DFT results

[DFT-HSE06] RuPtNi4Si6 (Pmm2) (remark: doubtful: it includes the strain energy of another functional's geometry): formation enthalpy = -0.56 eV/atom